Computed values

Task: estimate the PBEsol result for ScYGaN3 (#156).
Answer: εs 50

Q: What does PBE give for Nb2Ni3Si (P63/mmc)?
A: The cell volume per atom is 13 Å^3/atom.

Q: What does PBE give for Mg2CdZn5Se8 (R3m) (on the lattice of Mg2CdZn5S8)?
A: The hole conductivity effective mass (directional harmonic mean) is 0.465 m0.

Q: What does PET-OMat-S (machine-learned potential) give for Sn3Si5 (#160) (-2% (0001) biaxial strain)?
A: The E_strained − E_unstrained is 9.327 meV per atom and the average in-plane stress (tensile positive) is -2.954 GPa.